First-principles data

compound	symmetry	theory	lowest Γ-point phonon frequency excluding acoustic modes (imaginary reported as negative) [cm⁻¹]
Rb₂Ag₂HfSe₄	No. 21	MACE-MPA-0 (machine-learned potential)	25.90
HfTaV₂O₈	No. 12	PET-OMat-S (machine-learned potential)	-1057